Ruddlesden-Popper Ca5Hf4O13, stress-free, space group Cmc21, the ideal Ruddlesden-Popper cell's axes a ≤ b; LDA (remark: the same calculation in r2SCAN+rVV10 missed its lab check); soft-mode frequency ωs in the a direction: 180 cm^-1; ω_soft (E ∥ b): 180 cm^-1; soft-mode frequency (E ∥ c): 85 cm^-1; a-axis soft-mode contribution normalized to the a-axis ionic dielectric constant: 0.11; fractional soft-mode contribution to ε_ion along b: 0.11; soft-mode fraction of the ionic dielectric constant along c: 0.13